Calculated properties

compound	case	method	remark	average reaction energy from zero to this coverage [eV]
α-quartz SiO2(0001) with 9.7 F per nm², after replacing 0.7 O per nm² by 2 F each	reaction O(surface) + F2(g) → 2 F(surface) + 1/2 O2(g), 1.44 nm² surface cell	r²SCAN+rVV10	not checked against measurements	-3.91
hydroxylated monoclinic ZrO2(001) with 7.5×10¹⁴ bridging OH/cm², after adsorbing 0.9×10¹⁴ HF/cm²	reaction HF(g) → HF(surface, split or whole), 1.07 nm² surface cell	HSE06//r²SCAN+rVV10	not checked against measurements	-1.28
initially bare α-MoO3(010) with 0.8 × 10¹⁴ O atoms/cm² each replaced by 2 Cl	reaction O(surface) + 2 HCl(g) → 2 Cl(surface) + H2O(g), 1.29 nm² surface cell	RPBE//r²SCAN+rVV10	not checked against measurements; a rebuilt layer, which a real surface needn't reach; the slab may be too thin	1.06
(0001) surface of β-Si3N4 bearing 6.0 OH and 6.0 NH per nm², after 4.0 OH per nm² were replaced by Br	reaction OH(surface) + 1/2 Br2(g) → Br(surface) + 1/2 O2(g) + 1/2 H2(g), 1.50 nm² surface cell	r²SCAN+rVV10	not checked against measurements; the starting surface has a lower form	2.29